Simulation summary

Crystal & System & Functional & Remark & log10 k_des (s⁻¹) at 200 °C & log10 k_des (s⁻¹) at 300 °C & log10 k_des (s⁻¹) at 400 °C \\
\hline
Ru(chd)(CO)3 adsorbed on Ru(10-11) & chd: 1,3-cyclohexadiene & detailed balance with unit sticking on optB88-vdW//rev-vdW-DF2 & the same calculation in rev-vdW-DF2 missed its lab check on binding energies; some starts fell apart, so it may be short-lived & -25.4 & -17.5 & -12.0 \\
CH2CHOH/Rh(111) & - & detailed balance with unit sticking on rev-vdW-DF2 & this method missed its lab check on binding energies & 4.0 & 6.4 & 8.0 \\
C6H6/Mo(111) & - & detailed balance with unit sticking on r²SCAN+rVV10//rev-vdW-DF2 & the same calculation in rev-vdW-DF2 missed its lab check on binding energies & -8.1 & -3.8 & -0.8 \\
C2H4 adsorbed on the (110) facet of tetragonal-phase MoSi2 terminated by molybdenum and silicon & - & detailed balance with unit sticking on rev-vdW-DF2 & this method missed its lab check on binding energies & 4.3 & 6.6 & 8.2 \\
atomic F adsorbed on Si-terminated C49-TiSi2(021) (axes a < c < b) & - & detailed balance with unit sticking on rev-vdW-DF2 & this method missed its lab check on binding energies & -40.4 & -30.8 & -24.0 \\
Ir(Me-amd)(CO)2 adsorbed on Ir(111) & Me-amd: N,N'-dimethylacetamidinate & detailed balance with unit sticking on RPBE//rev-vdW-DF2 & the same calculation in rev-vdW-DF2 missed its lab check on binding energies & 3.9 & 6.5 & 8.3 \\